Calculated properties

When the (11-20) face of N2 Ta1 W1 (No. 156) (slab thickness = 4.5 Å) is calculated with PBEsol (remark: doubtful: the cells may differ in a second way, such as a distortion that only some of them made, so their differences needn't come from the stated change), the surface energy σ is 1.59 J/m².
We ran LDA on Ba2MgAu6Al (R-3m) and found that its density of states N(E) averaged over approximately E_F ± 0.2 eV is 0.418 states/eV per atom.
When Ga1 Hf1 Pt6 (No. 123) is calculated with SevenNet-l3i5 (machine-learned potential), the volume per atom is 15.9 Å3/atom.
When C3 Mo1 Nb1 Ta4 (No. 156) is calculated with r²SCAN+rVV10, the density of states N(E) averaged over approximately E_F ± 0.4 eV is 0.320 states/eV per atom.